DFT results

compound  space group  theory  remark  E_mix (ref. Ge2Sb2Te5 and Ge2Bi2Te5, both Cm) [meV atom⁻¹]
Ge4BiSb3Te10  Pm, no. 6  PBE0  doubtful: it includes the strain energy of another functional's geometry  -0.372